Within r2SCAN+rVV10, wurtzite Al0.75Sc0.25N with Zn on 2.08% of the cation sites and O on 2.08% of the anion sites (stress-free, one quasi-random Al35Sc12ZnN47O cell) is found to have a c-axis longitudinal acoustic velocity with piezoelectric stiffening of 9.30 km s⁻¹.

Within PBEsol, wurtzite AlN alloyed with Ca and Zr at 16.7% and 16.7% of the cation sites, respectively (film orientation (0001), +1% biaxial strain, Al₃₂Ca₈Zr₈N₄₈ simulation cell, one quasi-random structure) (remark: not checked against measurements) is found to have a c-axis longitudinal acoustic velocity with piezoelectric stiffening of 7.76 km s⁻¹.

gallium-doped wurtzite Zn₀.₆₇Mg₀.₃₃O (12.5% of the cation sites) with 6.25% compensating cation vacancies (fully relaxed, single Zn₂₃Mg₁₆Ga₆O₄₈ SQS) was studied in r2SCAN+rVV10 (remark: not checked against measurements), where its c-axis longitudinal acoustic velocity with piezoelectric stiffening equals 6.13 km s⁻¹.

Within r2SCAN+rVV10, wurtzite AlN alloyed with Ca and Sn at 8.33% and 8.33% of the cation sites, respectively (fully relaxed, single Al₄₀Ca₄Sn₄N₄₈ SQS) is found to have a c-axis longitudinal acoustic velocity with piezoelectric stiffening of 9.62 km s⁻¹.

wurtzite Al0.75Sc0.25N with Zn on 8.33% of the cation sites and O on 8.33% of the anion sites (stress-free, one quasi-random Al32Sc12Zn4N44O4 cell) was studied in r2SCAN, where its c-axis longitudinal acoustic velocity with piezoelectric stiffening equals 8.88 km s⁻¹.

Within r2SCAN+rVV10, wurtzite ZnO with Sr on 33.3% of the cation sites (stress-free, one quasi-random Zn32Sr16O48 cell) (remark: not checked against measurements; linear only in small strains) is found to have a c-axis longitudinal acoustic velocity with piezoelectric stiffening of 4.82 km s⁻¹.

wurtzite AlN with Zn on 16.7% of the cation sites and Ti on 16.7% of the cation sites ((0001) film at -2% biaxial strain, one quasi-random Al32Zn8Ti8N48 cell) was studied in PBEsol (remark: not checked against measurements), where its c-axis longitudinal acoustic velocity with piezoelectric stiffening equals 9.31 km s⁻¹.

wurtzite GaN with Ca on 16.7% of the cation sites and Ta on 8.33% of the cation sites (stress-free, one quasi-random Ga36Ca8Ta4N48 cell) was studied in r2SCAN (remark: not checked against measurements), where its c-axis longitudinal acoustic velocity with piezoelectric stiffening equals 6.65 km s⁻¹.

wurtzite-structure AlN with 8.33% of its cation sites occupied by La (film orientation (0001), +2% biaxial strain, Al₄₄La₄N₄₈ simulation cell, one quasi-random structure) was studied in PBEsol (remark: not checked against measurements), where its c-axis longitudinal acoustic velocity with piezoelectric stiffening equals 9.12 km s⁻¹.

Within r2SCAN, wurtzite AlN alloyed with Li and P at 16.7% and 16.7% of the cation sites, respectively (fully relaxed, single Al₃₂Li₈P₈N₄₈ SQS) is found to have a c-axis longitudinal acoustic velocity with piezoelectric stiffening of 9.58 km s⁻¹.

Within HSE06, wurtzite AlN alloyed with Zn and Zr at 25% and 25% of the cation sites, respectively (fully relaxed, single Al₂₄Zn₁₂Zr₁₂N₄₈ SQS) is found to have a c-axis longitudinal acoustic velocity with piezoelectric stiffening of 7.25 km s⁻¹.

wurtzite-structure GaN with 25% of its cation sites occupied by Sc (film orientation (0001), +3% biaxial strain, Ga₃₆Sc₁₂N₄₈ simulation cell, one quasi-random structure) was studied in PBEsol (remark: not checked against measurements), where its c-axis longitudinal acoustic velocity with piezoelectric stiffening equals 6.77 km s⁻¹.

wurtzite-structure AlN with 33.3% of its cation sites occupied by Y (film orientation (0001), -3% biaxial strain, Al₃₂Y₁₆N₄₈ simulation cell, one quasi-random structure) was studied in r2SCAN (remark: not checked against measurements), where its c-axis longitudinal acoustic velocity with piezoelectric stiffening equals 8.38 km s⁻¹.

wurtzite AlN alloyed with Mg and Zr at 16.7% and 16.7% of the cation sites, respectively (fully relaxed, single Al₃₂Mg₈Zr₈N₄₈ SQS) was studied in r2SCAN, where its c-axis longitudinal acoustic velocity with piezoelectric stiffening equals 8.71 km s⁻¹.

Within r2SCAN, wurtzite Al0.67Sc0.33N with O on 6.25% of the anion sites and compensating vacancies on 2.08% of the cation sites (stress-free, one quasi-random Al31Sc16N45O3 cell) is found to have a c-axis longitudinal acoustic velocity with piezoelectric stiffening of 8.73 km s⁻¹.

Within PBEsol, wurtzite AlN with Mg on 16.7% of the cation sites and Hf on 16.7% of the cation sites ((0001) film at +1% biaxial strain, one quasi-random Al32Mg8Hf8N48 cell) (remark: not checked against measurements) is found to have a c-axis longitudinal acoustic velocity with piezoelectric stiffening of 7.26 km s⁻¹.

Within r2SCAN+rVV10, wurtzite Al0.75Sc0.25N with B on 4.17% of the cation sites (stress-free, one quasi-random Al34Sc12B2N48 cell) is found to have a c-axis longitudinal acoustic velocity with piezoelectric stiffening of 9.30 km s⁻¹.

Within HSE06, wurtzite ZnO with Sr on 16.7% of the cation sites (stress-free, one quasi-random Zn40Sr8O48 cell) (remark: not checked against measurements) is found to have a c-axis longitudinal acoustic velocity with piezoelectric stiffening of 5.80 km s⁻¹.

Within PBEsol, wurtzite AlN alloyed with Mg and V at 33.3% and 16.7% of the cation sites, respectively (fully relaxed, single Al₂₄Mg₁₆V₈N₄₈ SQS) (remark: the gap is narrow, which makes responses unsure) is found to have a c-axis longitudinal acoustic velocity with piezoelectric stiffening of 8.02 km s⁻¹.

wurtzite GaN with Sb on 8.33% of the cation sites (stress-free, one quasi-random Ga44Sb4N48 cell) was studied in HSE06 (remark: not checked against measurements), where its c-axis longitudinal acoustic velocity with piezoelectric stiffening equals 7.56 km s⁻¹.

wurtzite-structure GaN with 8.33% of its cation sites occupied by B (film orientation (0001), -1% biaxial strain, Ga₄₄B₄N₄₈ simulation cell, one quasi-random structure) was studied in r2SCAN+rVV10 (remark: not checked against measurements), where its c-axis longitudinal acoustic velocity with piezoelectric stiffening equals 8.41 km s⁻¹.

Within r2SCAN+rVV10, wurtzite GaN with Sc on 8.33% of the cation sites (stress-free, one quasi-random Ga44Sc4N48 cell) (remark: not checked against measurements) is found to have a c-axis longitudinal acoustic velocity with piezoelectric stiffening of 7.86 km s⁻¹.

wz-GaN containing compensating V_cation (2.08% of cation sites) and V_N (2.08% of N sites) (unstrained Ga₄₇N₄₇ supercell) was studied in LDA (remark: not checked against measurements; the gap is narrow, which makes responses unsure), where its c-axis longitudinal acoustic velocity with piezoelectric stiffening equals 7.81 km s⁻¹.

wurtzite AlN alloyed with Zn and Ta at 8.33% and 4.17% of the cation sites, respectively (fully relaxed, single Al₄₂Zn₄Ta₂N₄₈ SQS) was studied in LDA, where its c-axis longitudinal acoustic velocity with piezoelectric stiffening equals 9.55 km s⁻¹.

wurtzite AlN alloyed with In and Y at 4.17% and 4.17% of the cation sites, respectively (fully relaxed, single Al₄₄In₂Y₂N₄₈ SQS) was studied in r2SCAN+rVV10, where its c-axis longitudinal acoustic velocity with piezoelectric stiffening equals 10.22 km s⁻¹.

wurtzite ZnO with In on 4.17% of the cation sites and compensating vacancies on 2.08% of the cation sites (stress-free, one quasi-random Zn45In2O48 cell) was studied in r2SCAN+rVV10 (remark: not checked against measurements), where its c-axis longitudinal acoustic velocity with piezoelectric stiffening equals 6.03 km s⁻¹.

Within LDA, wurtzite AlN alloyed with Mg and Si at 8.33% and 8.33% of the cation sites, respectively (film orientation (0001), +1% biaxial strain, Al₄₀Mg₄Si₄N₄₈ simulation cell, one quasi-random structure) (remark: not checked against measurements) is found to have a c-axis longitudinal acoustic velocity with piezoelectric stiffening of 10.48 km s⁻¹.

Within PBEsol, wurtzite-structure AlN with 8.33% of its cation sites occupied by Y (film orientation (0001), +1% biaxial strain, Al₄₄Y₄N₄₈ simulation cell, one quasi-random structure) (remark: not checked against measurements) is found to have a c-axis longitudinal acoustic velocity with piezoelectric stiffening of 9.61 km s⁻¹.

wurtzite AlN with Mg on 33.3% of the cation sites and Ta on 16.7% of the cation sites (stress-free, one quasi-random Al24Mg16Ta8N48 cell) was studied in PBEsol, where its c-axis longitudinal acoustic velocity with piezoelectric stiffening equals 6.54 km s⁻¹.

germanium-doped wurtzite AlN (6.25% of the cation sites) with 2.08% compensating cation vacancies (fully relaxed, single Al₄₄Ge₃N₄₈ SQS) was studied in HSE06, where its c-axis longitudinal acoustic velocity with piezoelectric stiffening equals 10.66 km s⁻¹.

Within r2SCAN+rVV10, wurtzite AlN alloyed with Be and Hf at 25% and 25% of the cation sites, respectively (fully relaxed, single Al₂₄Be₁₂Hf₁₂N₄₈ SQS) is found to have a c-axis longitudinal acoustic velocity with piezoelectric stiffening of 7.14 km s⁻¹.

wurtzite AlN alloyed with Mg and Ti at 25% and 25% of the cation sites, respectively (fully relaxed, single Al₂₄Mg₁₂Ti₁₂N₄₈ SQS) was studied in PBEsol, where its c-axis longitudinal acoustic velocity with piezoelectric stiffening equals 8.27 km s⁻¹.